Computed values

| Compound | Space group | System | Theory | Remark | Result |
|---|---|---|---|---|---|
| wurtzite gallium nitride | P63mc | Mn_Ga–Si_Ga center, ground-state structure at each charge state q | DD-r2SCAN | not checked against measurements | minimum eigenvalue of the elastic dipole tensor P(q = +1), electron chemical potential at the VBM (positive for a defect that expands the host) -9.8 eV; intermediate principal value of the force dipole tensor (elastic dipole, positive for dilation of the crystal) in the +1 charge state, E_F at the valence band top -2.8 eV; highest principal component of the elastic dipole tensor, P_max (charge state +1, Fermi level at the valence band maximum, positive for expansion of the host) -0.7 eV |
| monoclinic hafnium oxide | - | Sr_Hf–W_Hf center, ground-state structure at each charge state q | HSE06 hybrid DFT | the supercell may bias an open shell's anisotropy; not checked against measurements | minimum eigenvalue of the elastic dipole tensor P(q = -2), electron chemical potential at the VBM (positive for a defect that expands the host) 10.3 eV; intermediate principal value of the force dipole tensor (elastic dipole, positive for dilation of the crystal) in the -2 charge state, E_F at the valence band top 12.8 eV; highest principal component of the elastic dipole tensor, P_max (charge state -2, Fermi level at the valence band maximum, positive for expansion of the host) 23.2 eV |